| compound | system | theory | remark | defect concentration for a 10% reduction in lattice thermal conductivity at 300 K [per cm³] | defect concentration for a 50% reduction in lattice thermal conductivity at 300 K [per cm³] |
|---|---|---|---|---|---|
| monoclinic Ga2O3 | barium incorporated on the gallium sublattice (BaGa), Ga lattice site with tetrahedral coordination, defect charge -1, mean over crystal directions, ignoring scattering by mobile carriers | PBEsol (partly with r2SCAN force constants) + T-matrix and Boltzmann transport | the same calculation in r2SCAN missed its lab check on dopants that give free carriers; the defect's scattering is probably a little low | 9.2e+18 | 1.8e+20 |